When Cd3 Mg1 O6 Zn2 (space group No. 156) is calculated with MACE-MPA-0 (machine-learned potential), the bulk modulus is 141 GPa.
When a neutral As-on-Ga antisite in CuAu-ordered Ga2PAs (space group P-4m2) (32-atom cell, from the pure elements) is calculated with PW91 (remark: doubtful: it includes the strain energy of another functional's geometry), the ΔEf is 2.46 eV.
We ran PET-OMat-S (machine-learned potential) on Cr1 Mo2 N4 W1 (space group No. 164) (remark: without LO-TO splitting) and found that its highest optical phonon frequency at Γ is 573 cm-1.
When Hf1 O6 Sr2 Ti1 (space group No. 87) is calculated with LDA (remark: doubtful), the average electron effective mass is 0.79 m_0.